Task: estimate the r2SCAN molecular dynamics result for one impact of a neutral 25 eV Ar atom on β-Si3N4(0001) with 6.0 Si-H and 6.0 NH per nm² (incident along the normal, aimed at a point 0.1 Å from the highest Si atom, on a line that passes 0.90 Å from H 1.0 Å above the top and 0.10 Å from Si 0.1 Å below the top, slab at 0 K) (remark: one trajectory, not a mean).
Answer: kinetic energy of the atoms that stay (at the run's end, after 215 fs) 4.20 eV, gain in potential energy (at the run's end, after 215 fs) 5.01 eV and energy carried off by the damping that stands for the surrounding solid (at the run's end, after 215 fs) 13.21 eV

Task: estimate the r2SCAN molecular dynamics result for one impact of a neutral 25 eV Kr atom on HfO2(-111) (monoclinic, clean surface) (impacting along the normal, with in-plane distances of 0.80 Å from O (1.2 Å below the surface top) and 1.59 Å from Hf (1.2 Å below the surface top), at 0 K) (remark: one trajectory, not a mean).
Answer: kinetic energy of the atoms that stay (at the run's end, after 340 fs) 7.77 eV, gain in potential energy (at the run's end, after 340 fs) 7.74 eV and energy carried off by the damping that stands for the surrounding solid (at the run's end, after 340 fs) 6.46 eV